compound  symmetry  functional  remark  result
cubic BP (110)/cubic ZnS (110)  -  r2SCAN+rVV10  -  work of separation 1.02 J m-2; minimum distance across the interface d_min 1.93 Å; dipole-induced potential shift at the interface 0.889 eV
CaFI on GaSe  -  HSE06 with r2SCAN's spin-orbit shift  -  calculated band gap E_g of GaSe 2.98 eV; calculated band gap E_g of CaFI 5.25 eV
trigonal ZrTe₂ (0001) contact to tetragonal Sr₄As₂O (001)  -  r2SCAN+rVV10 with HSE06 band edges  this method failed a lab check: a barrier's change between two metals on one substrate  n-SBH 1.63 eV; p-SBH 0.120 eV
CaC₂O₄  Pmna, #53  r2SCAN+rVV10  -  mass density 1.97 g/cm3; signed distance to the hull of all other phases (positive above) 94 meV atom⁻¹; cohesive energy 6.12 eV/atom
orthorhombic GeAsSe (001)/monoclinic BiVO₄ (010), lattice match 2  -  r2SCAN+rVV10  -  work of separation 0.361 J m-2; minimum distance across the interface d_min 2.94 Å; dipole-induced potential shift at the interface -0.438 eV
α-GaF₃ (10-14)/cubic Ag₂O (100)  -  r2SCAN+rVV10  -  minimum distance across the interface d_min 1.79 Å; dipole-induced potential shift at the interface 3.18 eV
cubic Ba₃SnO (111)/hexagonal WN (0001)  -  r2SCAN+rVV10  -  work of separation 3.58 J m-2; minimum distance across the interface d_min 2.24 Å; work function difference (Ba₃SnO minus WN) -4.55 eV
cubic MgAl₂O₄ (110)/cubic perovskite RbGeI₃ (110)  -  r2SCAN+rVV10  -  work of separation 0.606 J m-2; minimum distance across the interface d_min 1.93 Å; dipole-induced potential shift at the interface -2.15 eV